{"compound": "GaInO4Zn", "space_group": "R3m", "system": "point defect Pb(Zn), ordered host, 1×10²⁰ defects per cm³ in charge state +2, excluding free-carrier scattering", "method": "PBEsol (partly with r2SCAN force constants) + T-matrix and Boltzmann transport", "remark": "the same calculation in r2SCAN missed its lab check on dopants that give free carriers; the defect's scattering is probably a little low; the real, disordered material conducts heat much less well", "average rate of phonon scattering by defects at 0.5 THz [ns⁻¹]": 0.057, "average rate of phonon scattering by defects at 1 THz [ns⁻¹]": 1.4, "average rate of phonon scattering by defects at 1.5 THz [ns⁻¹]": 21, "average rate of phonon scattering by defects at 2 THz [ns⁻¹]": 150, "average rate of phonon scattering by defects at 3 THz [ns⁻¹]": 69, "average rate of phonon scattering by defects at 4 THz [ns⁻¹]": 62}
{"compound": "fluorinated (0001)-oriented alpha-phase Al2O3, fluorine areal density 15.3×10¹⁴ cm⁻²", "system": "reaction Al(NH2)2* + F* → Al vacancy + AlF(NH2)2(g) at a top Al atom (originally bonded to 3 O and 3 F), 1.37 nm² surface cell", "method": "RPBE//r2SCAN+rVV10", "remark": "not checked against measurements; a state may be metastable", "energy to desorb the etch product [eV]": 2.30}
{"compound": "amorphous Ni60Nb40 with one Nb atom replaced by B", "system": "averaged over the different sites", "method": "r2SCAN", "remark": "not checked against measurements; a learned potential made the glass; only 2 sites gave a value", "substitutional formation energy referenced to bulk B and bulk Nb [eV]": 1.16}
{"compound": "wurtzite ZnO", "space_group": "P63mc", "system": "Ru on Zn's site, charge 0, spin 2, about Cs symmetry, nucleus: O with 4 Zn at 1.96 to 1.98 Å, 5.0 Å from the atom with the most spin, mean of 4 alike", "method": "HSE06", "¹⁷O isotropic hyperfine coupling constant [MHz]": -0.78, "uniaxial hyperfine constant b of the oxygen-17 nucleus (A∥ = a + 2b) [MHz]": -0.16, "∫(ρ↑ − ρ↓) dV over the atom's Voronoi cell [electrons]": 0.002, "N_p↑ − N_p↓ in the atom's PAW sphere [electrons]": 0.002}